Simulation summary

1. Ge1 Mo1 Si1 (space group P4mm, No. 99): LDA formation energy -0.38 eV per atom